Calculated properties

bare Ru(0001) versus amorphous SiO2 with 4.1 Si-CH3 per nm², initial uptake of tricarbonyl(trimethylenemethane)ruthenium with no inhibitor, precursor at 10 Pa; transition-state theory on r2SCAN+rVV10 (no better than guessing on published processes) (remark: this method missed its lab check on sticking probabilities; first steps on ideal surfaces, not a film's selectivity; one patch of a glass that a learned potential made; the slab may have a lower form; this approach missed its lab check on selectivity; uptake on Ru(0001) may be too high; uptake on methylated SiO2 may be too low); log10 of the uptake rate on Ru(0001) over that on methylated SiO2 (150 °C) 19.5; log10 of the uptake rate on Ru(0001) over that on methylated SiO2 (250 °C) 16.2; log10 of the uptake rate on Ru(0001) over that on methylated SiO2 (350 °C) 13.9